GGA-PBEsol run on Zr₂AuZn (space group Pmmm) finished: lowest optical phonon at the zone centre (negative if imaginary) = 100.0 cm⁻¹
r²SCAN run on Fr₆Te₂SeS (space group P3) finished: volume = 50.5 Å³/atom
HSE run on In₇AlN₄P₄ (space group P3m1) (remark: doubtful: it includes the strain energy of another functional's geometry) finished: formation energy = 0.00 eV/atom
r²SCAN run on Cs₂SrZn₂SeS₃ (space group Cm) finished: static dielectric constant = 9.4
GGA-PBEsol run on Cd₂HgZn₂S₅ (space group R3m) (remark: doubtful) finished: mean electronic relative permittivity = 7.099, mean lattice thermal conductivity at 300 K = 2.753 W/(m K), lattice thermal conductivity across the c axis at 300 K = 3.499 W/(m K), lattice thermal conductivity along the c axis at 300 K = 1.262 W/(m K), mean lattice thermal conductivity at 300 K with a single isotope of each element = 2.825 W/(m K), long-wavelength refractive index (mean over directions) = 2.664
r²SCAN run on Nb₄RuMo₃ (space group P4/mmm) finished: density of states within about 0.2 eV of the Fermi level = 0.587 states/eV per atom
PET-OMat-S (machine-learned potential) run on L21 VMn₂Si, at a pressure of 7.5 GPa finished: lowest optical phonon at the zone centre (negative if imaginary) = 259.3 cm⁻¹
MS0 run on GeSb₃ (space group R3̄m) (remark: doubtful: it relaxed to a cell whose proportions differ from the given one's by over 8%) finished: formation energy = 0.09 eV/atom